DFT results

Q: What does r2SCAN+rVV10 give for the reaction CH3* + H* → CH4(g) (recombinative desorption) at two top atoms that face each other across a trough (In-CH3 and As-H) on otherwise clean InAs(110) surface (1.57 nm² surface cell)?
A: The d(C–H) at the TS (bond formed) is 1.61 Å, the transition-state interatomic distance of the In–C bond broken in the reaction is 2.39 Å, the transition-state interatomic distance of the As–H bond broken in the reaction is 1.73 Å and the lower limit of the transition-state imaginary frequency is 1122 1/cm.